Computed values

Si dangling bond back-bonded to three O atoms near the interface of SiO$_2$ on Si$_{0.5}$Ge$_{0.5}$(001) strained to Si, 3.6 Å into the amorphous SiO2 from interface 2, total charge 0, reaction: Si-H + H′2 → Si-H′ + HH′ / r2SCAN (remark: one path at one site in one model; an end point may not be fully relaxed; the same calculation in HSE06 missed its lab check) / forward barrier: 2.34 eV
O vacancy near the a-Al$_2$O$_3$/ZnO(11$\bar{2}$0) interface, 0.5 Å into the ZnO from interface 1, total charge +2, reaction: H in the O vacancy + H on a nearby anion → the vacancy + H2 / r2SCAN (remark: one path at one site in one model; the reactants have a lower arrangement; not checked against measurements) / forward barrier: 0.89 eV / reaction energy (final less initial state): 0.78 eV
Si dangling-bond defect of the Si_2O≡Si type near the interface of HfSiO$_4$ on Si(001), 0.7 Å into the Si from interface 1, the upper (001) face of Si against HfSiO4, total charge 0, reaction: Si-H → H in one of that atom's back bonds / HISS (remark: one path at one site in one model; the same calculation in HSE06 missed its lab check) / forward barrier: 2.24 eV
an O vacancy near the interface of Al2O3 on As-terminated In0.5Ga0.5As(001), 1.8 Å into the amorphous Al2O3 from interface 1, the upper As-terminated (001) face of In0.5Ga0.5As against Al2O3, total charge 0, reaction: the O vacancy + H2 → 2 H on its cations / r2SCAN (remark: one path at one site in one model; not checked against measurements) / forward barrier: 0.11 eV / reverse barrier: 1.87 eV / reaction energy (final less initial state): -1.76 eV
Si dangling-bond defect of the Si_2O≡Si type near the interface of HfO$_2$ on Si(001), 0.4 Å into the Si from interface 1, the upper (001) face of Si against HfO2, total charge 0, reaction: Si-H → bare Si + H in a nearby bond / RPBE (remark: one path at one site in one model; the same calculation in HSE06 missed its lab check) / forward barrier: 2.58 eV
O vacancy near the a-Al$_2$O$_3$/SnO(001) interface, 6.0 Å into the amorphous Al2O3 from interface 1, total charge 0, reaction: the O vacancy + H2 → 2 H on its cations / r2SCAN+rVV10 (remark: one path at one site in one model; not checked against measurements) / forward barrier: 0.52 eV / reverse barrier: 2.04 eV / reaction energy (final less initial state): -1.52 eV
regular Si-Si bond near the SiO$_2$/strained-Si$_{0.75}$Ge$_{0.25}$(001) interface (lattice-matched in plane to Si), 1.5 Å into the Si0.75Ge0.25 from interface 1, total charge +1, reaction: Si-H-Si → Si-Si + H on a nearby anion / HISS (remark: one path at one site in one model; not checked against measurements) / forward barrier: 2.04 eV / reverse barrier: 1.78 eV / reaction energy (final less initial state): 0.26 eV
C dangling bond back-bonded to three Si atoms near the interface of SiO$_2$ on the polar (0001) and (000-1) faces of 4H-SiC, 0.8 Å into the 4H-SiC from interface 2, the C face, (000-1), of 4H-SiC against SiO2, total charge 0, reaction: C• + NH3 → C-NH2 + H / r2SCAN (remark: one path at one site in one model; not checked against measurements) / forward barrier: 1.87 eV / reverse barrier: 0.70 eV / reaction energy (final less initial state): 1.17 eV